First-principles data

When a substitutional Mg impurity at the Si site (Mg$_{Si}$) in 4H-SiC (space group P6$_3$mc) (polytype 4H, -1 charge state, near-C_3v site symmetry) is calculated with RPBE at r²SCAN's lattice, the average Mg–C bond length (3 bonds of the defect Mg, 96-site supercell, single k-point) is 2.079 Å.